Calculated properties

Compound	Space group	Method	Result
Pt7Cu	No. 225	DFT-PBE	density of electronic states g(E) within roughly 0.2 eV on either side of the Fermi level 1.264 states/eV per atom
Cu2PdH2	No. 139	DFT-PBEsol	density of electronic states g(E) within roughly 0.2 eV on either side of the Fermi level 0.247 states/eV per atom; direction-averaged ω_p 5.540 eV; intraband plasma energy for polarisation parallel to the basal plane 5.681 eV; c-axis Drude plasma frequency 5.244 eV; direction-averaged ρλ 11.28 10⁻¹⁶ Ω m²; in-plane ρλ product 9.570 10⁻¹⁶ Ω m²
Ag2Ga3	No. 164	DFT-PBE	density of electronic states g(E) within roughly 0.2 eV on either side of the Fermi level 0.385 states/eV per atom
TiMoCu2	No. 187	DFT-PBE	density of electronic states g(E) within roughly 0.2 eV on either side of the Fermi level 0.972 states/eV per atom
MoRh3	No. 187	DFT-PBEsol	density of electronic states g(E) within roughly 0.2 eV on either side of the Fermi level 1.133 states/eV per atom; Fermi velocity averaged over the Fermi surface 3.596 10⁵ m/s; direction-averaged ω_p 6.194 eV; intraband plasma energy for polarisation parallel to the basal plane 6.895 eV; c-axis Drude plasma frequency 4.474 eV; direction-averaged ρλ 6.378 10⁻¹⁶ Ω m²
ZrTa2C3	No. 164	DFT (r2SCAN)	density of electronic states g(E) within roughly 0.2 eV on either side of the Fermi level 0.273 states/eV per atom
CsCl-type ZrRu	-	PBE+SOC	density of electronic states g(E) within roughly 0.2 eV on either side of the Fermi level 0.306 states/eV per atom
SrSn	Cmcm	DFT (LDA)	density of electronic states g(E) within roughly 0.2 eV on either side of the Fermi level 0.489 states/eV per atom